Calculated properties

Compound, Case, Theory, Remark, Result
surface reaction MoO(NH)(OH)Cl(ads) → MoO(OH)Cl(ads) + NH(ads) on Mo/N-terminated β-Mo2N(001), -, r2SCAN+rVV10//rev-vdW-DF2, the same calculation in rev-vdW-DF2 missed its lab check, activation barrier from the adsorbed reactant 1.49 eV
reaction Ir(EtCp)(cod)(g) + 9/2 H2(g) → Ir(s) + 15/2 C2H4(g), "cod: 1,5-cyclooctadiene", r2SCAN+rVV10//rev-vdW-DF2, "this method missed its lab check, putting depositions too far uphill", electronic reaction energy 2.34 eV; reaction free energy with each gas at 1 bar (200 °C) -0.01 eV; reaction free energy with each gas at 1 bar (300 °C) -0.57 eV; reaction free energy with each gas at 1 bar (400 °C) -1.10 eV
clean Ru(0001) surface, "reaction AlMe2(OiPr) → AlMe(OiPr)* + Me* (AlMe2(OiPr) = isopropoxodimethylaluminium) at a full inhibitor layer of acetic acid (bound by AcOH → C2H3O2* + ½ H2; 7.6 per nm²), less one molecule per cell,, slab cell with a surface area of 1.57 nm²", optB88-vdW//r2SCAN+rVV10, "not checked against measurements; from a constrained structure, not a true saddle", transition-state energy (relative to the separated reactants) 0.03 eV; activation barrier (from the adsorbed state) 0.97 eV
amorphous indium zinc oxide with an atomic In:Zn ratio of 5:1, "In atom (bonded to 6 O; 3.97 Å from the defect) at interstitial H (charge -1; as H on metal; nearest metals In at 1.9 Å, In at 2.0 Å, In at 2.7 Å, In at 2.9 Å and In at 3.4 Å)", r2SCAN meta-GGA, "such values missed their lab check, which had only other elements; a learned potential made the glass; usually not the lowest form at this charge; includes a lasting rearrangement of the glass", quadrupole coupling C_Q of ¹¹⁵In -114 MHz; field-gradient asymmetry η 0.67
gas-phase DEA reaction BBr2I + e⁻ → BBr2 + I⁻, -, CCSD(T)//ωB97X-D3(BJ), not checked against measurements, thermochemical threshold energy at 0 K 0.39 eV
S on Mo's site in free-standing monolayer 2H-MoS2, -, rev-vdW-DF2, such values missed their lab check, transition level above valence band (+1/0) -0.04 eV; transition level below conduction band (+1/0) 1.76 eV; transition level relative to the vacuum level (+1/0) -6.20 eV; transition level above valence band (0/-1) 1.36 eV; transition level below conduction band (0/-1) 0.36 eV; transition level relative to the vacuum level (0/-1) -4.80 eV
isolated Ni_ad on H:Si(100)-(2×1) (one Si–H bond per dimer atom), surface reaction allowed, r2SCAN+rVV10, "this method missed its lab check; an atom lies within the surface; it reacts with the surface, and a lower structure may well be missing", binding energy against the free atom (positive if bound) 4.18 eV
gas-phase ion-pair formation e⁻ + MoMeF → MoF⁺ + CH3⁻ + e⁻, -, B2GP-PLYP-D3(BJ)//ωB97X-D3(BJ), not checked against measurements, thermochemical threshold energy at 0 K 10.39 eV
"otherwise clean Si(001)-2×1, with one Ge atom in the nearest like top site that isn't bonded to the site", "reaction SiH2Cl* → SiH2* + Cl* (decomposition of an adsorbed fragment; the group's Cl moves to a surface Si atom that is three or more bonds from its site, and its Si atom bonds to a surface Si atom that is two bonds from its site) at the two atoms of one dimer (Si-SiH2Cl and Si-Cl), 2.36 nm² cell", transition-state theory on r2SCAN+rVV10, this method missed its lab check on barriers; the path was followed in a higher electronic state, log10 of the rate constant of crossing the barrier in s⁻¹ (400 °C) 6.6; log10 of the rate constant of crossing the barrier in s⁻¹ (600 °C) 7.8; log10 of the rate constant of crossing the barrier in s⁻¹ (800 °C) 8.6; log10 of the rate constant of crossing the barrier in s⁻¹ (1000 °C) 9.2
SiO2 on Si(001) (model 3), Si atom (bonded to 2 O at 1.65 to 1.66 Å and 2 Si at 2.32 to 2.35 Å; 0.7 Å from the defect's centre; 0.9 Å into the Si from the interface) at a regular Si-Si bond with added H (charge -1; 0.5 Å into the Si from the interface) in a stack, HSE06 ΔSCF, "atoms' shifts narrowly missed their lab check; one small model of the interface; the passivant doesn't stay bonded at the defect; the named bond stays whole, and another breaks; the frozen core made Si's shifts 12% too large in test molecules", core-level Si 2p binding-energy shift (relative to the same atom without the defect) -0.39 eV
bare C54-TiSi2(001) versus amorphous SiO2 with 4.1 OH per nm², "initial uptake of tricarbonyl(trimethylenemethane)ruthenium after the inhibitor acetylacetone (enol) (100 Pa; a full layer wherever it stays), precursor at 10 Pa", transition-state theory on optB88-vdW//r2SCAN+rVV10 (no better than guessing on published processes), "r2SCAN+rVV10 missed its lab check on sticking probabilities; first steps on ideal surfaces, not a film's selectivity; one patch of a glass that a learned potential made; the limits are for a further step that takes 1 s or no time; the reference surface relaxed to a lower form; the slab has a lower form; this approach missed its lab check on selectivity; uptake on TiSi2(001) is rough", lower limit of log10 of the uptake rate on TiSi2(001) over that on SiO2 (150 °C) -25.9; lower limit of log10 of the uptake rate on TiSi2(001) over that on SiO2 (250 °C) -21.2; lower limit of log10 of the uptake rate on TiSi2(001) over that on SiO2 (350 °C) -17.9; upper limit of log10 of the uptake rate on TiSi2(001) over that on SiO2 (150 °C) -24.5; upper limit of log10 of the uptake rate on TiSi2(001) over that on SiO2 (250 °C) -17.9; upper limit of log10 of the uptake rate on TiSi2(001) over that on SiO2 (350 °C) -14.0
clean W(110) surface, "bis(ethylbenzene)molybdenum adsorbed on a full inhibitor layer of ethanol (bound by EtOH → C2H5O* + ½ H2; 6.7 per nm²), slab cell with a surface area of 1.48 nm²", optB88-vdW//r2SCAN+rVV10, not checked against measurements, molecular adsorption energy (negative if bound) -0.95 eV
gaseous HfCpCl⁻, "doublet, anion of: chloro(cyclopentadienyl)hafnium", B2GP-PLYP-D3(BJ)//ωB97X-D3(BJ), -, electronic energy of the quartet relative to the doublet 0.44 eV
amorphous In-Ga-Zn oxide (In:Ga:Zn = 2:1:2), "O atom (bonded to 3 In and 1 Zn; 2.94 Å from the defect) at interstitial H (charge -1; as a hydroxyl; nearest metals In at 2.6 Å, Zn at 2.7 Å, In at 2.7 Å, In at 2.7 Å and In at 2.8 Å)", LAK on r2SCAN geometries, "such values missed their lab check; a learned potential made the glass; it may ionize in a larger cell; metals trap two of the electrons, and in HSE06 such forms are almost never as stable as charge +1; includes a lasting rearrangement of the glass", quadrupole coupling C_Q of ¹⁷O 1.88 MHz
FE Hf0.5Zr0.5O2(111) (Pca2_1) between (111)-oriented rhodium plates with no voltage across them, "6 cation planes thick, ordered alloy, fcc Rh strained to fit the film, abrupt single-domain model, polarization counted from cubic fluorite, polarized from bottom to top, with one O vacancy just under cation plane 2 from the bottom (by its place in the cubic fluorite), on a site that is threefold in the bulk, one per 45 Å², neutral cell, planes counted from the interface that the polarization points away from", r2SCAN+rVV10, not checked against measurements; the defect is spread over several sites, out-of-plane polar cation-anion offset in cation plane 1 -0.21 Å; out-of-plane polar cation-anion offset in cation plane 2 0.15 Å; out-of-plane polar cation-anion offset in cation plane 3 0.16 Å; out-of-plane polar cation-anion offset in cation plane 4 0.19 Å; out-of-plane polar cation-anion offset in cation plane 5 0.18 Å; out-of-plane polar cation-anion offset in cation plane 6 0.24 Å
OH-terminated amorphous Al2O3 (7.2 OH nm⁻²), "reaction RuCpEt(CO)2 → Ru(C5H5)Et(CO)* + CO (RuCpEt(CO)2 = dicarbonyl(cyclopentadienyl)(ethyl)ruthenium), slab cell with a surface area of 1.11 nm²", HSE06-D3(BJ)//r2SCAN+rVV10, r2SCAN+rVV10 missed its lab check on barriers; includes a surface proton's move; one patch of a glass that a learned potential made; the slab has a lower form, activation barrier (from the adsorbed state) 2.19 eV